Crystal & System & Theory & Remark & Length of the shortest copper–oxygen bond [Å] & Largest bond length d(Cu–O) [Å] & d(Cu–C) [Å] & Distance from Cu to the nearest surface O atom [Å] & Longest adsorbate–surface Cu–O bond [Å] & Height h above the top non-H atom of the adsorbate-free slab [Å] \\
\hline
α-cristobalite SiO$_{2}$(101) with 4.9 Q³ silanols/nm² & Cu atom (in CHCuO2; bonded to 2 O and C, and to 2 O of the surface) of the adsorbed product of the step O-Cu(hfac)* + HCOOH → O-Cu(O2CH)* + Hhfac (earlier: Cu(hfac)2 binds at O-H and loses hfac as Hhfac), θ = 0.61 nm⁻² & r2SCAN+rVV10 & the product may have lower forms & 1.95 & 2.01 & 2.30 & 1.85 & 2.07 & 0.6 \\